Computed values

## adsorbate-free (111) surface of CoSi2 with Si/Co/Si as its top three atomic layers, N atom (bonded to 2 C and Zr) of intact adsorbed Zr(NMe2)4, surface concentration Γ = 0.91 nm⁻²
PBEsol ΔSCF on r2SCAN+rVV10 geometries results
remark: not checked against measurements; the hole is probably overscreened in this small cell
N 1s binding energy shift relative to N bonded to 2 C and Zr in gas-phase Zr(NMe2)4, with the work function of the adsorbate-free surface added: 0.45 eV

## α-cristobalite SiO2 (101) with silanol number α_OH = 4.9 nm⁻² (single silanols), N atom (in C8H22HfN3; bonded to 2 C and Hf; one of 2 alike) of the adsorbed product of the step O-Hf(NEt2)3* + NH3 → O-Hf(NH2)(NEt2)2* + HNEt2 (earlier: Hf(NEt2)4 binds at O-H and loses NEt2 as HNEt2), surface concentration Γ = 0.61 nm⁻²
r2SCAN ΔSCF on r2SCAN+rVV10 geometries results
remark: not checked against measurements; the product may have lower forms
core-level N 1s binding-energy shift (relative to N bonded to 2 C and Hf in gaseous Hf(NEt2)4): 0.23 eV
initial-state part of the N 1s shift (relative to N bonded to 2 C and Hf in gaseous Hf(NEt2)4): 0.66 eV
final-state (screening) part of the N 1s shift (relative to N bonded to 2 C and Hf in gaseous Hf(NEt2)4): -0.43 eV

## H/Ru(0001) (1 ML, fcc hollow), N atom (in NH3; bonded to 3 H, and to Ru of the surface) of reacted NH2 (turned into NH3 (with H from the slab, on Ru)), surface concentration Γ = 0.99 nm⁻²
r2SCAN ΔSCF on r2SCAN+rVV10 geometries results
remark: not checked against measurements; other products may be lower
nitrogen 1s core-electron binding energy shift (ΔCEBE) from N bonded to 3 H in gaseous NH3, after addition of the work function of the surface without adsorbate: -0.54 eV
initial-state N 1s CLS vs N bonded to 3 H in NH3(g), after adding Φ of the adsorbate-free surface: 2.93 eV
relaxation contribution to the N 1s chemical shift relative to N bonded to 3 H in the free NH3 molecule, after addition of the adsorbate-free substrate's work function: -3.47 eV

## SiO2 on Si3N4, N atom (bonded to 3 Si at 1.73 to 1.79 Å; 4.9 Å from the defect's centre; 3.1 Å into the amorphous Si3N4 from the interface) at an O vacancy (charge 0; 0.4 Å into the amorphous Si3N4 from the interface) in a stack
PBEsol ΔSCF on HSE06 geometries results
remark: atoms' shifts narrowly missed their lab check; one small model of the interface
N 1s core-electron binding energy shift (ΔCEBE), zeroed at the interior average of the amorphous Si3N4 film without the defect: 0.23 eV
N 1s binding energy shift due to initial-state effects, relative to the line averaged over the interior of the amorphous Si3N4 before the defect is introduced: 0.25 eV
ΔBE(N 1s), final-state component, w.r.t. avg. BE inside defect-free a-Si3N4: -0.02 eV

## beta-silicon nitride, P-for-Si substitution neighboring a P-for-Si substitution, charge 0, atom: N with 1 P at 1.54 Å and 1 Si at 1.67 Å, 1.5 Å from the defect
HSE06 ΔSCF on r2SCAN geometries results
remark: such values missed their lab check
N 1s core-level shift relative to the same site in the perfect crystal: -1.23 eV
ΔE_B(N 1s) relative to the perfect-crystal N site average: -1.54 eV

## Si3N4/Al0.25Ga0.75N (polar faces), N atom (bonded to 3 Si at 1.68 to 1.82 Å; 2.8 Å from the defect's centre; 5.1 Å into the amorphous Si3N4 from the interface at the metal face (0001) of Al0.25Ga0.75N) at an N dangling bond (backed by two Si) (charge -1; 3.2 Å into the amorphous Si3N4 from the interface at the metal face (0001) of Al0.25Ga0.75N) in a stack
r2SCAN ΔSCF on HSE06 geometries results
remark: atoms' shifts narrowly missed their lab check; one small model of the interface; the defect has rebonded away from its first site; includes this model's interface dipole
N 1s CLS vs. the mean BE in the defect-free Al0.25Ga0.75N interior: -0.12 eV

## bare NiAl(110), N atom (bonded to 2 H and N, and to Al of the surface) of intact adsorbed N2H4, coverage 1.08 per nm²
r2SCAN ΔSCF on r2SCAN+rVV10 geometries results
remark: not checked against measurements
chemical shift of the nitrogen 1s binding energy relative to N with 2 H and one N as neighbours in N2H4 vapour after adding the work function of the surface without adsorbate: -0.26 eV
initial-state N 1s CLS vs N bonded to 2 H and N in N2H4(g), with the adsorbate-free surface work function Φ added: 2.87 eV
final-state term of the N 1s CLS (ref. N bound to 2 H and N in N2H4 gas, adsorbate-free surface WF added): -3.13 eV

## bare TiN(100) surface, N atom (bonded to 2 C and Zr) of intact adsorbed Zr(NMe2)4, surface concentration Γ = 0.86 nm⁻²
PBEsol ΔSCF on r2SCAN+rVV10 geometries results
remark: not checked against measurements; the hole is probably overscreened in this small cell; a charge-transfer final state, so the main line may lie higher
N 1s binding energy shift relative to N bonded to 2 C and Zr in gas-phase Zr(NMe2)4, with the work function of the adsorbate-free surface added: -1.38 eV

## bare Mo(110), N atom (bonded to H, N and C, and to Mo of the surface) of intact adsorbed 1,2,4-triazole, coverage 0.89 per nm²
RPBE ΔSCF on r2SCAN+rVV10 geometries results
remark: not checked against measurements
core-level N 1s binding-energy shift (relative to N bonded to H, C and N in gaseous triazole, after adding the adsorbate-free surface's work function): -2.61 eV

## hydroxylated monoclinic HfO2(-111), with 2.3 terminal OH and 2.3 bridging OH per nm², N atom (in C2H7N, which has no bond to the surface; bonded to H and 2 C) of reacted Hf(NMe2)4 (split into C6H18HfN3 (on Hf and O) and C2H7N (with H from the slab, with no bond to the surface)), coverage 0.76 per nm²
PBEsol ΔSCF on r2SCAN+rVV10 geometries results
remark: not checked against measurements; other products may be lower
N 1s core-electron binding energy shift (ΔCEBE) relative to N coordinated by 2 C and one Hf in the free TDMAH molecule: 1.01 eV

## diamond cubic Si in Fd-3m, Sn on Si's site next to interstitial N, charge +1, atom: N with 3 Si at 1.71 to 1.76 Å, part of the defect
PBEsol ΔSCF on r2SCAN geometries results
remark: such values missed their lab check; one k-point can split like atoms by about 0.3 eV
N 1s BE shift referenced to the nitrogen-on-silicon defect with charge -1: 0.49 eV

## wurtzite gallium nitride in P6_3mc, Ga vacancy neighboring F in an interstitial position, charge -2, atom: N with 3 Ga at 1.84 Å, 2.6 Å from the defect
HSE06 ΔSCF on r2SCAN geometries results
remark: such values missed their lab check
N 1s core-level shift (CLS) referenced to the ideal bulk crystal: -2.36 eV

## TiSi2(001) (Strukturbericht C54, clean surface), N atom (bonded to 2 N, and to Si of the surface) of intact adsorbed benzotriazole, surface concentration Γ = 0.64 nm⁻²
PBEsol ΔSCF on r2SCAN+rVV10 geometries results
remark: not checked against measurements; the thin slab distorts; the surface is metastable, as it has a lower form
core-level N 1s binding-energy shift (relative to N bonded to 2 N in gaseous benzotriazole, after adding the adsorbate-free surface's work function): -2.68 eV

## clean (111) surface of rhodium, N atom (in C8H24N4Ta; bonded to 2 C and Ta, and to Rh of the surface; one of 2 alike) of reacted Ta(NMe2)5 (split into C8H24N4Ta (on Rh) and C2H6N (on Rh)), surface concentration Γ = 1.01 nm⁻²
PBEsol ΔSCF on r2SCAN+rVV10 geometries results
remark: not checked against measurements; other products may be lower
N 1s BE shift (adsorbate-free surface WF added, ref. avg. of inequivalent N atoms bonded to 2 C and Ta in PDMAT gas): 0.82 eV

## amorphous InGaZnO4 with 6.9 OH per nm², N atom (bonded to 2 C, and to Zn of the surface) of intact adsorbed pyridine, coverage 0.86 per nm²
PBEsol ΔSCF on r2SCAN+rVV10 geometries results
remark: not checked against measurements; one small patch, and a learned potential made the glass; the surface is metastable, as it has a lower form; a bond of the surface opens
core-level N 1s binding-energy shift (relative to N bonded to 2 C in gaseous pyridine): -0.01 eV

## clean (111) surface of copper, N atom (bonded to H and 2 C, and to Cu of the surface) of intact adsorbed HNMe2, surface concentration Γ = 1.14 nm⁻²
RPBE ΔSCF on r2SCAN+rVV10 geometries results
remark: not checked against measurements
core-level N 1s binding-energy shift (relative to N bonded to H and 2 C in gaseous HNMe2, after adding the adsorbate-free surface's work function): -0.34 eV